Q: What does r2SCAN give for an In atom (with a share of the trapped electrons; neighbours O at 2.10, 2.14, 2.15 and 2.24 Å; nearest metal Zn at 2.85 Å; 4.5 Å from the defect) at interstitial H (charge -1; as a hydroxyl; nearest metals In at 2.6 Å, Zn at 2.6 Å, Zn at 2.6 Å, In at 2.7 Å and In at 2.8 Å) in amorphous 2:1:2 indium-gallium-zinc oxide (remark: a learned potential made the glass; it may ionize in a larger cell; metals trap two of the electrons, and in HSE06 such forms are almost never as stable as charge +1)?
A: The s-electron gain inside the atomic sphere vs. the same atom with no defect is 0.10.

Q: What does PW6B95-D3(BJ)//ωB97X-D3(BJ) give for the initial complex formed between Ta(OH)₃Cl₂ and H₂O in the gas phase before protolytic cleavage to Ta(OH)₄Cl and HCl (singlet) (remark: not checked against measurements)?
A: The enthalpy at 298 K with respect to the infinitely separated reactants is -58.0 kJ mol⁻¹.

Task: estimate the optB88-vdW//rev-vdW-DF2 result for the reaction 5 MoH2Cp2(g) + 3 SiHCl3(g) + 3 H2(g) → Mo5Si3(s) + 10 CpH(g) + 9 HCl(g) (remark: this method missed its lab check, putting depositions too far uphill).
Answer: reaction energy without zero-point or thermal corrections 5.33 eV, reaction free energy at 200 °C with each gas at 1 bar -0.64 eV, reaction free energy at 300 °C with each gas at 1 bar -1.95 eV and reaction free energy at 400 °C with each gas at 1 bar -3.22 eV

Q: What does transition-state theory on r2SCAN+rVV10 give for the reaction O-VO(OiPr)2* + H2O → O-VO(OH)(OiPr)* + iPrOH (co-reactant's ligand exchange; following O-H* + VO(OiPr)3 → O-VO(OiPr)2* + iPrOH; the grafted V is bonded to one O of the surface) on hydroxylated (101) surface of α-cristobalite SiO₂, 4.9 OH nm⁻², all single silanols (1.63 nm² cell) (remark: this method missed its lab check on barriers; the products lie above the transition state; the reference surface relaxed to a lower form)?
A: The log₁₀ of the first-order rate constant for reaction from the adsorbed state, in s⁻¹, at 300 °C is 6.7 and the log₁₀ of the first-order rate constant for reaction from the adsorbed state, in s⁻¹, at 400 °C is 7.4.

Task: estimate the PBEsol ΔSCF on HSE06+D3(BJ) geometries result for an S atom (bonded to 3 W at 2.37 to 2.38 Å; 3.2 Å from the defect's centre; 1.4 Å into the monolayer WS2 from the other interface) at an S vacancy (charge -1; spin moment 1 μB; 1.5 Å into the monolayer WS2 from the interface) in a stack of monolayer WS₂ capped with amorphous HfO₂ (remark: atoms' shifts narrowly missed their lab check; one small model of the interface).
Answer: initial-state contribution to the S 2p core-level shift relative to the same atom without the defect -0.59 eV and final-state relaxation contribution to the S 2p BE shift vs. the same atom with no defect 0.09 eV

Task: estimate the HSE06 at r2SCAN's lattice result for the nitrogen-nitrogen pair (N_O–N_O) in cubic Y₂O₃ (charge +4, C1 symmetry, local vibrational mode: the only one, mainly a stretch of N-N) (remark: its lab check passed, but had no case like this).
Answer: vibrational frequency in the harmonic approximation 2331 cm^-1

Q: What does rev-vdW-DF2//r2SCAN+rVV10 give for the removal of one surface atom as H2S(g) on monolayer MoS2, after adsorbing 8.6 H per nm² (1.40 nm² cell) (remark: not checked against measurements; a rebuilt layer, which a real surface needn't reach; an upper bound; its electronic state is in doubt)?
A: The E_removal (easiest site found, any ligands from the surface) is -0.56 eV.

Q: What does HSE06-D3(BJ)//r2SCAN+rVV10 give for the etch step *OH + *OH → *O + H2O(g) (H2O forming from OH and a neighbouring OH; once the site has reacted with 2 HCl) on adsorbate-free bixbyite In₂O₃(111) (1.78 nm² cell) (remark: not checked against measurements; the initial surface may have a lower form; the product is barely a minimum)?
A: The activation energy of the reverse reaction starting from the adsorbed products is 0.02 eV.

Task: estimate the r2SCAN result for an O vacancy near the interface of HfO2/SiO2 on Si(001) (model 2) (2.6 Å into the amorphous SiO2 from interface 1, the upper (001) face of Si against SiO2, total charge 0, reaction: Si-Si + H2O → Si-OH + H-Si) (remark: one path at one site in one model; may include a change elsewhere in the stack; only H's modes are counted, with one too many at the saddle; not checked against measurements).
Answer: ΔZPE of the forward barrier for H -0.005 eV, zero-point vibrational energy (ZPVE) correction to the forward barrier height, deuterium case -0.004 eV, change in reverse barrier height due to zero-point energy, H case 0.055 eV, zero-point energy correction to the reverse barrier for deuterium 0.039 eV, change in reaction energy due to zero-point energy, for hydrogen -0.060 eV and reaction-energy shift from zero-point motion for ²H -0.043 eV

Task: estimate the HSE06 on r2SCAN geometries result for a Zn atom (bonded to 4 O; 2.60 Å from the defect) at an O vacancy with one H 4.2 Å away (charge +1; as H on metal; the missing O was bonded to 3 In and 1 Zn; the metals nearest to the vacant site are In at 2.0 Å, In at 2.3 Å, In at 2.5 Å, Zn at 2.6 Å and Zn at 2.6 Å) in a-InZnO (In:Zn = 1:1) (remark: such values missed their lab check; a learned potential made the glass; the sign means little, as η is near 1).
Answer: ⁶⁷Zn quadrupolar coupling constant C_Q -18.9 MHz

Task: estimate the r2SCAN result for interstitial H in amorphous In-Ti oxide (In:Ti = 5:1) (charge -1, as a hydroxyl whose O is bonded to Ti at 1.93 Å, In at 2.17 Å, with the next O 1.53 Å from H) (remark: a learned potential made the glass; this method's wavenumbers just missed their lab check).
Answer: harmonic O-H stretching frequency 2692 cm^-1, O-H bond length 1.015 Å and Bader charge on H 0.64 e

Q: What does optB88-vdW//rev-vdW-DF2 give for the reaction Ir(MeCp)(cod)* → Ir(cyclo[C(CH2)CHCHCHCH])(cod)* + H* on Ir(111) precovered with 5.6 NH per nm² (1.61 nm² cell, cod: 1,5-cyclooctadiene) (remark: the same calculation in rev-vdW-DF2 missed its lab check on clean surfaces' barriers; the layer has a lower arrangement that the search missed; the barrier may be too high, as the path starts above the reactants' lowest state; the search may have missed a lower arrangement of the layer)?
A: The activation barrier relative to the adsorbed reactant is 1.39 eV.

Q: What does DD-r2SCAN give for a substitutional nitrogen impurity at the oxygen site in hexagonal La₂O₃ (net spin 0 μB at charge +1 and 1 μB at charge 0, in a metastable form at charge +1) (remark: one charge is never the lowest (negative U); a lower electronic state was found; such values missed their lab check)?
A: The classical (Franck-Condon) emission energy for radiative electron capture at charge +1 is 0.11 eV.

Task: estimate the r2SCAN on HSE06 geometries result for C on O's site next to N on O's site in HfO2 in Pca21 (charge 0, spin 1/2, on the O site with 4 Hf at a mean 2.18 Å and the O site with 4 Hf at a mean 2.18 Å, about C1 symmetry, nucleus: Hf with 6 O at 2.02 to 2.25 Å and 1 N at 2.53 Å, 3.6 Å from the atom with the most spin) (remark: the electron may be partly the host's own; the isotropic part lacks core polarization).
Answer: Hf-177 isotropic HFCC 30.6 MHz and ¹⁷⁷Hf anisotropic hyperfine parameter b (A∥ = a + 2b) 2.59 MHz

Q: What does r2SCAN+rVV10//rev-vdW-DF2 give for the elementary step Zn(C₂H₅)₂* + * → Zn(C₂H₅)* + C₂H₅* on Ni(111) (remark: this method puts whole depositions too far uphill)?
A: The reaction energy for separately adsorbed reactants and products is -0.80 eV.

Task: estimate the optB88-vdW//rev-vdW-DF2 result for Ti(CH₃)Cl adsorbed on the Al(CH₃)-precovered Al-terminated Al₃Ti(110) surface (5.7 Al(CH₃)/nm²) (1.4 nm² cell) (remark: the same calculation in rev-vdW-DF2 missed its lab check on clean surfaces; the layer has a lower arrangement that the search missed; the search may have missed a lower arrangement of the layer).
Answer: formation energy referenced to solid Ti and gas-phase CH₄, HCl and H₂ -1.64 eV and adsorption energy relative to that on the clean surface (positive = destabilized) 0.02 eV

Task: estimate the rev-vdW-DF2 result for CH3OH adsorbed on Ru(10-15) precovered with 1.8 (Cp) per nm² (1.69 nm² cell) (remark: this method missed its lab check on clean surfaces).
Answer: ΔE_ads (negative for stable adsorption) -0.82 eV

Task: estimate the r2SCAN result for migration of the indium interstitial in alpha-quartz GeO₂ in P3₁21, #152 (path: the lowest for long-range travel along one line, charge +3) (remark: a rival form or path lies close; an unconfirmed saddle; not checked against measurements).
Answer: activation volume for migration (positive when the barrier increases with pressure) -1.2 Å3, strain derivative of the migration barrier for biaxial strain in the (001) plane (tensile positive) -2 meV/%, lower limit over orientations of the slope of hopping barrier versus tensile strain, uniaxial loading along [100] -56 meV/% and highest change in migration barrier per unit tensile strain over all orientations, uniaxial stress along [100] 30 meV/%

Task: estimate the optB88-vdW//rev-vdW-DF2 result for the reaction Rh(MeCp)(chd)* → Rh(cyclo[C(CH2)CHCHCHCH])(chd)* + H* on Rh(111) precovered with 7.6 CO per nm² (1.57 nm² cell, chd: 1,3-cyclohexadiene) (remark: the same calculation in rev-vdW-DF2 missed its lab check on clean surfaces' barriers).
Answer: activation barrier relative to the adsorbed reactant 0.43 eV and ETS(covered) − ETS(clean), both relative to the gas phase -0.79 eV

Task: estimate the r2SCAN result for a Si-site vacancy close to the interface of a Hf₀.₅Zr₀.₅O₂/SiO₂ bilayer on Si(001) (7.2 Å into the Si from interface 1, the upper (001) face of Si against SiO2, at a site bonded to 4 Si, Fermi level at the VBM of Si, against Si) (remark: one site in one model; not checked against measurements).
Answer: defect formation energy E_f for q = -2 4.89 eV

Task: estimate the PBEsol on HSE06 geometries result for the vacancy-nitrogen pair (V_P–N_P) in GaP (charge 0, spin 1/2, about C1 symmetry, nucleus: P with 4 Ga at 2.35 to 2.45 Å, 2.45 Å from the atom with the most spin) (remark: this charge is never the stable one).
Answer: spin density integrated over the atom's Voronoi cell 0.060 electrons

Q: What does rev-vdW-DF2 give for an ordered monolayer of the amine C4H11N (R-NH2 → RNH2*, R = butyl) on bare MgO(100) surface (4.55 molecules per nm², 2 per cell) (remark: not checked against measurements)?
A: The monolayer formation energy per molecule from the uncoated substrate and the vapor (negative values favorable) is -0.87 eV and the ΔE_rxn per unit area (vs uncoated surface + gas, negative if exothermic) is -4.0 eV/nm².

Task: estimate the r2SCAN+rVV10 result for monoclinic (P21/c) ZrO2 with Sn on 6.25% of the cation sites (clamped to the polar phase's (111) plane at +2% biaxial strain, in its own lowest orientation, one quasi-random Zr30Sn2O64 cell).
Answer: average Born effective charge of Sn 4.62 e, average Born effective charge of Zr 5.31 e and average Born effective charge of O -2.63 e

Q: What does RPBE//rev-vdW-DF2 give for CH₃NC(CH₂)NCH₃ adsorbed on a silicon-terminated CoSi₂(111) slab precovered with 5.4 chlorine atoms per nm² (1.12 nm² cell) (remark: the same calculation in rev-vdW-DF2 missed its lab check on clean surfaces; the surface itself rearranges; the layer rearranges into a lower form than its reference)?
A: The adsorption energy relative to that on the clean surface (positive = destabilized) is -0.62 eV.

Task: estimate the r2SCAN+rVV10 result for an O vacancy near the interface of amorphous SiO₂ on single-layer MoS₂ (7.5 Å into the amorphous SiO2 from interface 1, at a site bonded to 2 Si) (remark: one site in one model; shallow levels aren't counted).
Answer: energetically favored charge state across the whole bandgap of monolayer (ML) MoS₂ 0.00 e

Q: What does HSE06 give for a substitutional silver impurity at the tin site in rutile SnO₂ in P4₂/mnm, #136 (charge -1, spin 1, about D2h symmetry)?
A: The integrated spin density summed over all Ag sites is 0.89 electrons, the integrated spin density summed over all O sites is 1.10 electrons and the integrated spin density summed over all Sn sites is 0.01 electrons.

Q: What does HSE06 on r2SCAN geometries give for interstitial Ga at the 30° Shockley partial in Si in Fd-3m (Burgers vector 1/6⟨112⟩, line along ⟨110⟩, glide plane (111), core structure: glide set, with its core atoms paired along the line, one defect per 15.4 Å of line) (remark: the same calculation in r2SCAN missed its lab check)?
A: The binding energy to the dislocation in charge state +1 (positive = attractive) is 1.60 eV.

Q: What does harmonic transition-state theory on rev-vdW-DF2 give for the reaction Ta(NH3)Cp(CO)3* → Ta(NH3)Cp(CO)2* + CO* on N-terminated ε-TaN(10-11) (remark: this method missed its lab check on barriers; the barrier may be too low, as DFT didn't follow the whole path)?
A: The log10 kf(200 °C) in s⁻¹ is 8.1, the log10 kf(300 °C) in s⁻¹ is 8.9 and the log10 kf(400 °C) in s⁻¹ is 9.4.

Task: estimate the ωB97M-V/SMD//B3LYP-D4 result for aqueous-phase scission of the silicon–oxygen bond in Si(OH)₂F-OSi(OH)₃ (a molecular model for SiO₂) by the HF₂⁻ ion (3 further explicit waters, etchant at 1 mol/L, associative path) (remark: this method missed its lab check).
Answer: maximum Gibbs energy rise from the reactants or any minimum to a later transition state at 25 °C 40.3 kJ mol⁻¹ and log10(k_Eyring/s⁻¹) per bond at 25 °C with 1 mol/L etchant 5.7

Q: What does r2SCAN give for an O atom (bonded to 1 Ga and 2 Zn; 2.23 Å from the defect) at interstitial H (charge -1; as a hydroxyl; nearest metals Ga at 2.4 Å, Zn at 2.5 Å, Zn at 3.1 Å, Ga at 3.1 Å and Zn at 3.2 Å) in a-GaZnO (Ga:Zn = 2:1) (remark: not checked against measurements; a learned potential made the glass; it may ionize in a larger cell; metals trap two of the electrons; without the cell's charged background, about 0.2 eV higher per unit of positive charge; with the core hole its sign may differ)?
A: The initial-state O 1s core-level shift (CLS) from the mean O binding energy in the defect-free film is -0.10 eV and the ΔEB(O 1s, initial state) with respect to the same site in the defect-free cell is -0.15 eV.

Task: estimate the HSE06 on r2SCAN geometries result for an O atom (bonded to 1 In and 3 Zn; 3.48 Å from the defect) at an O vacancy (charge +2; the missing O was bonded to 1 In, 1 Ga and 2 Zn; nearest metals Zn at 1.9 Å, Zn at 2.2 Å, Ga at 2.4 Å, In at 2.6 Å and Zn at 3.1 Å) in amorphous 5:1:6 indium-gallium-zinc oxide (remark: such values missed their lab check; a learned potential made the glass).
Answer: electric quadrupole coupling constant C_Q of the O-17 nucleus 1.36 MHz

Q: What does RPBE//r2SCAN+rVV10 give for the reaction O-AlMe(OiPr)* + H2O → O-Al(OH)(OiPr)* + CH4 (co-reactant's ligand exchange; following O-H* + AlMe2(OiPr) → O-AlMe(OiPr)* + CH4; the grafted Al is bonded to two O of the surface) on hydroxylated m-ZrO₂(-111) with 4.5 bridging OH per nm² (1.33 nm² cell) (remark: not checked against measurements)?
A: The reaction energy after byproduct desorption, relative to the separated reactants is -1.23 eV, the net energy change from isolated reactants to isolated products at the most favorable site examined is -1.36 eV, the ΔE (separated reactants → adsorbed products, before desorption) is -1.13 eV and the volatile by-product desorption energy is -0.10 eV.